{"compound": "ordered PbSnS0.5Te0.75Se0.75", "space_group": "P2/m, no. 10", "method": "r2SCAN meta-GGA", "remark": "doubtful: the cell and its end members may not have kept one structure", "energy of mixing from Pb2Sn2SSe3 and Pb2Sn2STe3 in the R-3m structure [meV/atom]": 22.03}